Computed values

Q: What does DFT-r2SCAN give for V3Cr2 in I4/mmm, tetragonal?
A: The volume is 13 Å³ per atom.

Task: estimate the DFT-HSE06 result for Ca2NiN2 in I4/mmm, tetragonal.
Answer: computed band gap 2.4 eV

Task: estimate the DFT-r2SCAN result for the (201) surface of Ta3O8 in Pmc21.
Answer: work function 7.4 eV

Measurements on LiTaO3 (R3c) find a band gap of 4.7 eV.
Task: estimate the DFT-HSE06 result for lithium tantalate in Pnma, orthorhombic.
Answer: computed band gap 4.3 eV